According to DFT (PBEsol), BaLaZnNbO6 in No. 1 (remark: doubtful) has a hole conductivity effective mass (directional harmonic mean) of 0.920 m₀.
According to r²SCAN+D4, C5H10N10O2 in No. 2 has a hole conductivity effective mass (directional harmonic mean) of 4.430 m₀.
At the r2SCAN meta-GGA level, NiPtF6 in No. 148 shows a hole conductivity effective mass (directional harmonic mean) of 4.419 m₀, a Voigt–Reuss–Hill shear modulus of 32.32 GPa, a modulus of elasticity (Hill average) of 79.85 GPa, a largest single-site spin moment (m_max) of 1.735 Bohr magnetons, a polycrystalline Poisson's ratio ν (Hill average) of 0.235 and a longitudinal sound speed in the polycrystalline material of 3.813 km s⁻¹.
According to optB88-vdW, ZnGaAlS4 in No. 82 (at 2 GPa) has a hole conductivity effective mass (directional harmonic mean) of 0.758 m₀.
According to r²SCAN+rVV10, C18H18Cl2N2O2 in P-1 (-1% biaxial strain in the (010) plane) has a hole conductivity effective mass (directional harmonic mean) of 2.918 m₀, an energy relative to the unstrained structure of 0.111 meV/atom and an average of the two in-plane principal stresses (tension taken as positive) of -0.236 GPa.
According to r²SCAN+D3(BJ)-ATM, C13H10N4O5 in C2 (at 2 GPa) has a hole conductivity effective mass (directional harmonic mean) of 2.643 m₀.
According to v2-sregTM, K3AsS4 in I-43m has a hole conductivity effective mass (directional harmonic mean) of 1.567 m₀.
At the HSE06 hybrid DFT level, C6H18Cr2N12 in No. 148 (at 4 GPa) shows a hole conductivity effective mass (directional harmonic mean) of 4.068 m₀ and a largest single-site spin moment (m_max) of 2.701 Bohr magnetons.